DFT results

With r2SCAN, we obtain for K$_2$Li$_2$TiSe$_4$ (space group C222) (shear strain of +0.75% between the [100] and [001] directions) a mean distance to the nearest neighbour of 2.669 Å, a shortest distance from K to its first shell of neighbours of 3.496 Å and a longest distance from K to its first shell of neighbours of 3.974 Å.
Calculations on 4Hb-TaS$_2$ ((0001) biaxial strain, ε = +0.5%) with HSE06+D3(BJ) yield a density of states within about 0.4 eV of the Fermi level of 0.411 states/eV per atom, an energy relative to the unstrained cell of 0.771 meV/atom and a mean in-plane stress, positive in tension of 1.368 GPa.
Calculations on MgCdHgTe$_3$ (space group Cm) with PET-OMAD-S (machine-learned potential) (remark: without LO-TO splitting) yield a highest zone-center phonon of 242 cm-1.
Calculations on Sr4Zr3PbO12 (space group P-1) with PBEsol yield a mean electronic relative permittivity of 4.854 and a long-wavelength refractive index (mean over directions) of 2.203.
With r2SCAN, we obtain for Cu$_2$CrGaO$_4$ (space group C2/m) a shear modulus (Hill average) of 63.66 GPa, a Young's modulus (Hill average) of 170.3 GPa, a largest spin moment on one atom of 2.557 μB, a Poisson's ratio (Hill average) of 0.337, a longitudinal speed of sound in a polycrystal of 6.588 km/s and a transverse speed of sound in a polycrystal of 3.263 km/s.
With AM05, we obtain for ordered Mg$_{0.5}$Cd$_{0.25}$Zn$_{0.25}$O (space group I-42m) (+2.4% equibiaxial strain in (001), other strain components zero) an energy relative to the unstrained cell of 10.77 meV/atom and a mean in-plane stress, positive in tension of 5.345 GPa.
With HSEsol, we obtain for TmSc$_2$O$_4$I (space group P4/mmm) a magnetic moment of 0.25 μB/atom.
Calculations on La₃Y₂LuSb₃Bi₃ (space group Cm) with TM yield a density of states within about 0.4 eV of the Fermi level of 0.183 states/eV per atom.
Calculations on Ti3WAl2 (space group P4/mmm) with PBEsol (remark: without LO-TO splitting) yield a highest zone-center phonon of 330 cm-1.
With PBEsol, we obtain for BeHg2ZnS4 (space group P3m1) an elastic Debye temperature of 236.6 K.
Calculations on CdCN$_2$ (space group R-3m) (+3% equibiaxial strain in (11-20), other strain components zero) with PBEsol yield an energy relative to the unstrained cell of 17.99 meV/atom and a mean in-plane stress, positive in tension of 7.010 GPa.
With HLE17, we obtain for Ba5V4O15 (space group P-3m1) an electron effective mass of 1.51 m_e.
With LDA+U, we obtain for ordered In$_{0.5}$Ga$_{0.5}$VO$_4$ (space group C2/m) a theoretical band gap of 3.18 eV.
Calculations on ordered Ga$_{0.2}$Al$_{0.8}$N (space group I4/m) (uniaxially strained by +1.5% along [001]) with PET-OMAD-S (machine-learned potential) yield a volume of 8.6 Å³/atom.
With PET-OMat-S (machine-learned potential), we obtain for BeZnSi2Sb2P2 (space group C2) a shear modulus (Hill average) of 40.75 GPa, a Young's modulus (Hill average) of 101.7 GPa, a highest zone-centre vibration of the computed cell of 493.3 cm⁻¹, an energy of mixing from BeZnSi2P4 and BeZnSi2Sb4 in the I-4 structure of 76.13 meV/atom, a Poisson's ratio (Hill average) of 0.248 and a longitudinal speed of sound in a polycrystal of 5.444 km/s.
With PET-OMAD-S (machine-learned potential), we obtain for MoRh (space group P4/mmm) an elastic Debye temperature of 478.3 K.